Simulation summary

Compound, Symmetry, System, expt., Functional, Remark, Result
Zn2HfSnO6, R3, -, -, DFT (PBEsol), doubtful, harmonic average of the effective mass of holes over crystal directions 3.930 mₑ
Mg2Pb3Se5, I4/mmm, -0.8% axial strain in the [100] direction, -, optB88-vdW, -, harmonic average of the effective mass of holes over crystal directions 0.202 mₑ
PbGeCl4, R-3m, -, -, DFT (PBEsol), doubtful, harmonic average of the effective mass of holes over crystal directions 1.755 mₑ
Ga2TiO5, C2/c, -0.8% uniaxial strain along [010], -, DFT (PBE), doubtful, harmonic average of the effective mass of holes over crystal directions 1.129 mₑ
y-YDS, -, -1% axial strain in the [100] direction, -, revPBE, doubtful, harmonic average of the effective mass of holes over crystal directions 4.333 mₑ
CaPbHfTiO6, Pm, at 6 GPa, -, LAK, "doubtful: the cells may differ in a second way, such as a distortion that only some of them made, so their differences needn't come from the stated change", harmonic average of the effective mass of holes over crystal directions 0.960 mₑ
Mg2AsI, P3m1, -, -, PW91, -, harmonic average of the effective mass of holes over crystal directions 0.279 mₑ
SnGeSiN4, Cm, -, -, r2SCAN meta-GGA, -, harmonic average of the effective mass of holes over crystal directions 0.663 mₑ
alpha-lead difluoride, -, -, -, r2SCAN meta-GGA, doubtful, harmonic average of the effective mass of holes over crystal directions 1.892 mₑ
InS (indium(II) sulfide), -, "two-dimensional structure, uniaxially strained in-plane by +0.75%, normal to a shortest lattice vector", -, DFT (PBE), doubtful, harmonic average of the effective mass of holes over crystal directions 3.510 mₑ
MgZn4O5, C2/m, "[001] axis strained by +2.25%, remaining dimensions unchanged", -, DFT (PBEsol), doubtful, harmonic average of the effective mass of holes over crystal directions 0.874 mₑ
MgO (magnesia), -, +0.75% axial strain in the [110] direction, -, GLLB-SC, -, harmonic average of the effective mass of holes over crystal directions 1.186 mₑ
MgMnTe2, P3m1, -, -, DFT-LDA, not the ground state; doubtful: the gap is so narrow that the bands may be inverted, harmonic average of the effective mass of holes over crystal directions 0.341 mₑ
CdZnIn4O8, F-43m, -, -, DFT (PBE), doubtful, harmonic average of the effective mass of holes over crystal directions 2.964 mₑ
Ge3Si3N8, Cc, -, -, PBE+D3, doubtful, harmonic average of the effective mass of holes over crystal directions 1.504 mₑ
Pb8S6SeTe, R-3m, -1% axial strain in the [0001] direction, -, WC, -, harmonic average of the effective mass of holes over crystal directions 0.117 mₑ; strain energy per atom 0.428 meV/atom; σ_uniaxial (tensile > 0) -0.492 GPa
InGaAl4N6, Cm, -, -, rSCAN, doubtful, harmonic average of the effective mass of holes over crystal directions 0.961 mₑ
Al2PAs, P3m1, +2.4% shear strain between [1-100] and [0001], -, mBJ, -, harmonic average of the effective mass of holes over crystal directions 0.400 mₑ
ScSbSeTe2, P2_1/m, "under biaxial strain of -4.5% in the (001) plane, other dimensions fixed", -, r2SCAN+D3(BJ), -, harmonic average of the effective mass of holes over crystal directions 0.369 mₑ; strain energy per atom 40.21 meV/atom; mean in-plane normal stress in the tension-positive convention -5.205 GPa
SnGe2Si3N8, Pm, at 15 GPa, -, SCAN, doubtful, harmonic average of the effective mass of holes over crystal directions 1.705 mₑ
GeZn2O3, P3m1, -, -, DFT (PBE), -, harmonic average of the effective mass of holes over crystal directions 2.307 mₑ
Zr2N2S, P63/mmc, -, -, DFT-LDA, -, harmonic average of the effective mass of holes over crystal directions 0.449 mₑ
Ga2AlAs3, Imm2, +1.6% uniaxial strain along [010], -, LDA (VWN), -, harmonic average of the effective mass of holes over crystal directions 0.071 mₑ
AlB3N4, C2/m, -, -, AM05, doubtful, harmonic average of the effective mass of holes over crystal directions 1.583 mₑ
RbGeBr2I, P4/mmm, -, -, DFT (PBEsol), -, harmonic average of the effective mass of holes over crystal directions 0.056 mₑ
Mg7SeSTe5, Cm, -, -, r2SCAN meta-GGA, -, harmonic average of the effective mass of holes over crystal directions 0.719 mₑ
Ba2LaNbO6, C2/m, +2% isotropic strain within the (001) plane, -, DFT (PBEsol), -, harmonic average of the effective mass of holes over crystal directions 1.849 mₑ; strain energy per atom 6.394 meV/atom; mean in-plane normal stress in the tension-positive convention 3.335 GPa
AuSbO2, P3m1, -, -, DFT (PBEsol), doubtful, harmonic average of the effective mass of holes over crystal directions 0.978 mₑ
Ba2CaTi3O9, Cmmm, +3.6% shear strain between [001] and [100], -, r2SCAN meta-GGA, doubtful, harmonic average of the effective mass of holes over crystal directions 1.226 mₑ
Cs2Ag2TiSe4, P4_2/mcm, -, -, r2SCAN meta-GGA, -, harmonic average of the effective mass of holes over crystal directions 0.521 mₑ
α-NaS, P-62m, "+3% uniaxial strain along [11-20], other dimensions held", -, DFT (PBEsol), -, harmonic average of the effective mass of holes over crystal directions 1.001 mₑ; strain energy per atom 2.441 meV/atom; σ_uniaxial (tensile > 0) 1.529 GPa
MnS (manganese monosulfide), I-4m2, -, "MnS (α, Fm-3m): ordered moment 5 μB (for Mn, low temperature, neutron diffraction)", DFT (PBE), -, harmonic average of the effective mass of holes over crystal directions 1.068 mₑ; maximum local spin moment 4.019 μB